DFT results

DFT-r2SCAN gives Ba$_{7}$Pd$_{4}$Au [No. 8] a plasma frequency of 2.05 eV, a square root of the mean-square Fermi velocity of 3.30 ×10⁵ m/s, a bulk resistivity × electron mean free path of 42.0 ×10⁻¹⁶ Ω m², a plasma frequency along the direction where it is lowest of 1.77 eV, a highest plasma frequency ω$_{p}$ in any direction of 2.40 eV and a ρ$_{0λ}$ along the best axis of 31.9 ×10⁻¹⁶ Ω m².